crystal	symmetry	system	functional	remark	result
InAs	P63/mmc	-	GFN1-xTB (tight binding)	doubtful: it relaxed to a cell whose proportions differ from the given one's by over 8%	elastic stiffness constant C11 53.65 GPa; elastic stiffness constant C12 112.3 GPa; elastic stiffness constant C13 88.16 GPa; elastic stiffness constant C33 167.8 GPa; elastic stiffness constant C44 78.25 GPa
Ga2InBN4	R3m	-	r²SCAN	doubtful: the cell is unstable against strain in DFT	elastic stiffness constant C11 -1691 GPa; elastic stiffness constant C12 2114 GPa; elastic stiffness constant C13 103.6 GPa; elastic stiffness constant C33 484.5 GPa; elastic stiffness constant C44 -34.07 GPa
InKSe2	I-42d	-	PET-MAD-S 1.6+D3(BJ) (machine-learned potential)	doubtful: the cell is unstable against strain in DFT	elastic stiffness constant C11 60.99 GPa; elastic stiffness constant C12 22.87 GPa; elastic stiffness constant C13 16.32 GPa; elastic stiffness constant C33 19.82 GPa; elastic stiffness constant C44 9.73 GPa
InTi2Ge	P4/mmm	-	PET-OMAD-S (machine-learned potential)	-	elastic stiffness constant C11 212.9 GPa; elastic stiffness constant C12 66.67 GPa; elastic stiffness constant C13 84.38 GPa; elastic stiffness constant C33 190.3 GPa; elastic stiffness constant C44 74.13 GPa
RbTl2TaSe4	I-42m	-	PET-OMat-S (machine-learned potential)	-	elastic stiffness constant C11 42.94 GPa; elastic stiffness constant C12 6.11 GPa; elastic stiffness constant C13 7.29 GPa; elastic stiffness constant C33 22.89 GPa; elastic stiffness constant C44 1.54 GPa
CoBaLiH6	F-43m	-	GGA-PBEsol	doubtful: the cell is unstable against strain in DFT	elastic stiffness constant C11 69.71 GPa; elastic stiffness constant C12 23.39 GPa; elastic stiffness constant C44 -154.1 GPa
HgCN2	R-3m	-	PET-OMAD-S (machine-learned potential)	-	elastic stiffness constant C11 73.15 GPa; elastic stiffness constant C12 88.61 GPa; elastic stiffness constant C13 69.60 GPa; elastic stiffness constant C33 191.1 GPa; elastic stiffness constant C44 -3.62 GPa
SrSiCl6	Fm-3m	-	PET-MAD-S 1.6 (machine-learned potential)	-	elastic stiffness constant C11 69.09 GPa; elastic stiffness constant C12 6.31 GPa; elastic stiffness constant C44 0.18 GPa
Ga2CuInTe4	I-42m	-	PET-OMat-S (machine-learned potential)	-	elastic stiffness constant C11 42.42 GPa; elastic stiffness constant C12 35.41 GPa; elastic stiffness constant C13 27.46 GPa; elastic stiffness constant C33 25.01 GPa; elastic stiffness constant C44 1.70 GPa
Fe9Al2Zn	P-3m1	-	HSE	doubtful	elastic stiffness constant C11 125.7 GPa; elastic stiffness constant C12 99.61 GPa; elastic stiffness constant C13 73.87 GPa; elastic stiffness constant C33 295.1 GPa; elastic stiffness constant C44 10.67 GPa
MgLi2C2O6	R-3	-	MACE-MPA-0 (machine-learned potential)	-	elastic stiffness constant C11 158.6 GPa; elastic stiffness constant C12 23.58 GPa; elastic stiffness constant C13 -16.91 GPa; elastic stiffness constant C33 71.07 GPa; elastic stiffness constant C44 -3.48 GPa
NaCdCl3	R-3	on the lattice of NaCdBr3	MACE-MPA-0 (machine-learned potential)	-	elastic stiffness constant C11 14.08 GPa; elastic stiffness constant C12 12.45 GPa; elastic stiffness constant C13 -7.70 GPa; elastic stiffness constant C33 -5.31 GPa; elastic stiffness constant C44 0.08 GPa
Bi3O4Cl	P4/mmm	on the lattice of Bi3O4Br	MACE-MPA-0 (machine-learned potential)	-	elastic stiffness constant C11 127.6 GPa; elastic stiffness constant C12 66.09 GPa; elastic stiffness constant C13 23.86 GPa; elastic stiffness constant C33 74.97 GPa; elastic stiffness constant C44 -2.66 GPa
CuAl2Ti3	P-3m1	-	MACE-MPA-0 (machine-learned potential)	-	elastic stiffness constant C11 186.9 GPa; elastic stiffness constant C12 82.10 GPa; elastic stiffness constant C13 47.21 GPa; elastic stiffness constant C33 235.8 GPa; elastic stiffness constant C44 19.90 GPa
RuCoO3	R-3	-	SevenNet-0 (machine-learned potential)	-	elastic stiffness constant C11 148.3 GPa; elastic stiffness constant C12 144.7 GPa; elastic stiffness constant C13 123.4 GPa; elastic stiffness constant C33 176.3 GPa; elastic stiffness constant C44 38.40 GPa
Au3Si	Pm-3m	-	MACE-MPA-0 (machine-learned potential)	-	elastic stiffness constant C11 116.1 GPa; elastic stiffness constant C12 113.2 GPa; elastic stiffness constant C44 -9.92 GPa
Fe6CSi2	P-62m	spins ferromagnetic	GGA-PBEsol	doubtful: the cell is unstable against strain in DFT	elastic stiffness constant C11 263.9 GPa; elastic stiffness constant C12 286.5 GPa; elastic stiffness constant C13 176.4 GPa; elastic stiffness constant C33 249.8 GPa; elastic stiffness constant C44 155.8 GPa
GaPt2Mg	Fm-3m	-	WC	doubtful: the cell is unstable against strain in DFT	elastic stiffness constant C11 119.6 GPa; elastic stiffness constant C12 177.5 GPa; elastic stiffness constant C44 73.32 GPa
Y4Po3Te	Pm-3m	-	PET-MAD-S 1.6 (machine-learned potential)	-	elastic stiffness constant C11 127.5 GPa; elastic stiffness constant C12 15.31 GPa; elastic stiffness constant C44 -1.87 GPa
IrPdCoFe3	P3m1	-	GGA-PBEsol	-	elastic stiffness constant C11 281.7 GPa; elastic stiffness constant C12 161.5 GPa; elastic stiffness constant C13 132.1 GPa; elastic stiffness constant C33 376.8 GPa; elastic stiffness constant C44 45.98 GPa; ν (Hill average) 0.419
Mn2Zr2CSn2	I4/mmm	-	GGA-PBEsol	doubtful: the cell is unstable against strain in DFT	elastic stiffness constant C11 -26.33 GPa; elastic stiffness constant C12 -43.41 GPa; elastic stiffness constant C13 -16.07 GPa; elastic stiffness constant C33 274.7 GPa; elastic stiffness constant C44 35.70 GPa
PdNiCo2	P4/nmm	-	GGA-PBEsol	-	elastic stiffness constant C11 401.6 GPa; elastic stiffness constant C12 95.58 GPa; elastic stiffness constant C13 182.4 GPa; elastic stiffness constant C33 298.2 GPa; elastic stiffness constant C44 138.9 GPa; ν (Hill average) 0.298
La2Mg3O6	R3m	-	HSE	doubtful: the cell is unstable against strain in DFT	elastic stiffness constant C11 122.3 GPa; elastic stiffness constant C12 109.4 GPa; elastic stiffness constant C13 78.13 GPa; elastic stiffness constant C33 181.4 GPa; elastic stiffness constant C44 21.92 GPa
Rh2FeGe	Fm-3m	-	SevenNet-0 (machine-learned potential)	-	elastic stiffness constant C11 146.5 GPa; elastic stiffness constant C12 188.3 GPa; elastic stiffness constant C44 -83.47 GPa